{"formula": "BaSrPdAg", "sg": "F-43m", "case": "(211) surface", "xc": "r2SCAN+rVV10", "surface energy [J/m²]": 0.7}
{"formula": "calcite calcium carbonate", "experiment": "formation enthalpy = -1206.9 kJ/mol (calcite)", "xc": "r2SCAN+rVV10", "formation energy [eV per atom]": -2.5}
{"formula": "As-doped ZnTe (10^19.9 cm⁻³) grown at 1000 °C with an anion share of 0.2", "xc": "HSE (33% exact exchange) defect energies in mass action", "log10 of the holes per cm³": 19.81, "log10 of the solubility per cm³": 19.83, "supersaturation [eV]": 0.0309}
{"formula": "CMo2N2Ti", "sg": "P63/mmc", "xc": "DFT-r2SCAN", "volume [Å³ per atom]": 10}
{"formula": "Au5Sn", "sg": "R32", "experiment": "density = 17.08 g/cm³ (ζ', hcp)", "xc": "DFT-PBE", "density [g/cm³]": 16.14, "energy above competing phases [meV/atom]": 16, "cohesive energy [eV/atom]": 3.11, "states at Fermi level [per eV per atom]": 0.30}
{"formula": "Bi2O6Sr", "sg": "P-31m", "experiment": "optical gap = 2.0 eV (diffuse reflectance)", "xc": "DFT-HSE06", "calculated band gap [eV]": 2.8}
{"formula": "AuTh2N2", "sg": "I4/mmm", "case": "(101) surface", "xc": "DFT-r2SCAN", "remark": "perhaps lowered by a distortion", "surface energy [J/m²]": 1.1}
{"formula": "Cu on B in STF-type silica with 0 Ge", "xc": "Our DFT code (PBE-D4)", "binding of N2 [kJ/mol]": 112, "binding of CO2 [kJ/mol]": 56.8, "density [g/cm³]": 1.96, "largest sphere that passes [Å]": 3.7}
{"formula": "Ge, doped with 10^20.3 cm⁻³ Ga, grown at 900 °C with 10^−2 bar of hydrogen, annealed at 675 °C", "xc": "VASP (PBEsol with hybrid band edges)", "log10 of the holes per cm³": 20.30, "log10 of the solubility per cm³": 20.67}
{"formula": "CeSiO4", "sg": "I41/amd", "xc": "DFT-HSE06", "calculated least direct gap [eV]": 3.23}
{"formula": "F5PtRh", "sg": "C2/c", "xc": "DFT-r2SCAN", "formation energy [eV per atom]": -1.5}
{"formula": "Cu2GeS4Tl2", "sg": "Ccce", "case": "(100) facet", "xc": "HSE06, with the vacuum from r2SCAN+rVV10", "ionisation energy by HSE06 [eV]": 4.21, "electron affinity by HSE06 at the most stable face [eV]": 2.67}
{"formula": "KNa2VO4", "sg": "I-42m", "xc": "DFT-r2SCAN", "magnetic moment [μB per atom]": 0.0}
{"formula": "1700 °C-grown diamond (C) B-doped to 10^18.8 cm⁻³", "xc": "VASP (PBEsol with hybrid band edges)", "remark": "in holes, at the solubility limit", "log10 of the doping limit per cm³": 17.76}
{"formula": "delafossite AgLuO2", "case": "(01-15) facet", "xc": "DFT-r2SCAN", "surface energy [J/m²]": 1.1}
{"formula": "palmierite-type Ba3Nb2O8", "xc": "DFT-r2SCAN", "magnetic moment [μB per atom]": 0.0}